First-principles data

Al2BP3 (P3m1, No. 156), at 4.5 GPa by DFT-PBEsol -> lowest zone-center optical phonon frequency (negative if imaginary) 78.61 1/cm, lattice thermal conductivity at room temperature, averaged over x, y and z 35.21 W/(m K), in-plane (⊥ c) lattice thermal conductivity at room temperature 37.89 W/(m K), lattice contribution to the c-axis thermal conductivity at room temperature 29.85 W/(m K), directionally averaged lattice thermal conductivity at room temperature without isotope scattering 35.41 W/(m K)
Sr3Ag2Mg2P4 (P-3m1, No. 164), -1% biaxial strain in the (10-10) plane by DFT-PBEsol -> strain energy Es 1.755 meV/atom, mean in-plane stress σ∥ (positive = tensile) -1.260 GPa
AuInSn2 (P4mm, No. 99) by DFT-PBEsol -> elastic constant C33 76.71 GPa, elastic constant C44 16.41 GPa, ν (Hill average) 0.432, vL (polycrystal) 2.824 km s⁻¹, isotropic aggregate VS 0.977 km s⁻¹, ΘD (elastic) 116.0 K
ZnAl2S4 (zinc aluminum sulfide) (P-42m, No. 111), on the lattice of ZnAl2Se4 by hybrid DFT (HSE06) -> calculated bandgap 3.3 eV [measured: unstrained ZnAl2S4 (spinel, Fd-3m): band gap 3.42 eV]
Hf3ZrS8 (Pm) by GW (G0W0 from HSE06) -> calculated bandgap 2.1 eV
MgZn5S3Te3 (P3m1) by DFT (r2SCAN) -> mean atomic volume 25 Å³/atom
NbNi2 (Cmcm) by DFT-PBEsol -> ΘD (elastic) 377.9 K
Ti4RuAg (P4/mmm, No. 123) by DFT-PBEsol -> mean atomic volume 16 Å³/atom
ordered AlAs0.25Sb0.75 (Amm2, No. 38), at 2 GPa by DFT (r2SCAN) -> mean atomic volume 27 Å³/atom
K2NaNbSe4 (I-42m) by hybrid DFT (HSE06) -> mean atomic volume 31 Å³/atom
2H-WSe2 (P63/mmc), -1% uniaxial strain along [0001] by rev-vdW-DF2 -> strain energy Es 0.406 meV/atom, axial stress under uniaxial loading (tensile positive) -0.539 GPa
Y4Se5S (P-1) by DFT (r2SCAN) -> static dielectric constant 17